DFT results

We ran DFT-PBEsol on L10 CoNi and found that its ρ is 9.413 g/cm^3, its avg. NN distance r_NN is 2.422 Å, its length of lattice vector a is 2.422 Å, its unit-cell parameter c is 3.536 Å and its mean bond length between the Co site and its 12 nearest neighbours is 2.449 Å.
We ran DFT-PBE on indium gallium aluminum arsenide (InGa₂AlAs₄) in No. 8 and found that its ρ is 4.809 g/cm^3, its avg. NN distance r_NN is 2.503 Å, its length of lattice vector a is 13.72 Å, its b-axis length is 4.136 Å, its unit-cell parameter c is 7.178 Å and its ∠(a, c) of the conventional cell is 99.97 deg.
We ran DFT-PBE on Zn2NiO3 in P-3m1 and found that its ρ is 6.655 g/cm^3, its avg. NN distance r_NN is 2.140 Å, its length of lattice vector a is 3.039 Å, its unit-cell parameter c is 7.406 Å and its mean bond length between the Zn site and its 6 nearest neighbours is 2.156 Å.
In experiments on NaBiSe2 (NaCl type, disordered cations, Fm-3m), the density is 6.4 g/cm³ (powder, pycnometer). When NaBiSe2 in R-3m is calculated with DFT-PBEsol, the ρ is 6.129 g/cm^3, the avg. NN distance r_NN is 2.958 Å, the length of lattice vector a is 4.168 Å, the unit-cell parameter c is 21.06 Å and the mean bond length between the Na site and its 6 nearest neighbours is 3.021 Å.
When ThGa intermetallic in No. 63 is calculated with DFT-r2SCAN, the ρ is 9.736 g/cm^3, the avg. NN distance r_NN is 2.875 Å, the length of lattice vector a is 4.433 Å, the b-axis length is 11.30 Å, the unit-cell parameter c is 4.110 Å and the mean bond length between the Ga site and its 2 nearest neighbours is 2.622 Å.
We ran DFT-r2SCAN on AgAsHgO₃ in No. 9 and found that its ρ is 7.906 g/cm^3, its avg. NN distance r_NN is 1.922 Å, its length of lattice vector a is 5.537 Å, its b-axis length is 10.40 Å, its unit-cell parameter c is 6.585 Å and its ∠(a, c) of the conventional cell is 107.1 deg.
When AgF2 (Pbca) is measured, the density is 5.942 g/cm³ (293 K). We ran PBE+D3(BJ) on AgF2 in Fm-3m and found that its ρ is 6.114 g/cm^3, its avg. NN distance r_NN is 2.343 Å, its length of lattice vector a is 5.411 Å and its minimum nearest-neighbour distance for Ag is 2.343 Å.
Experiment gives SrO (rock-salt, Fm-3m) a density of 5.1 g/cm³. We ran r2SCAN+rVV10 on strontium monoxide in No. 129 and found that its ρ is 5.290 g/cm^3, its avg. NN distance r_NN is 2.452 Å, its length of lattice vector a is 4.409 Å, its unit-cell parameter c is 3.347 Å and its mean bond length between the Sr site and its 4 nearest neighbours is 2.452 Å.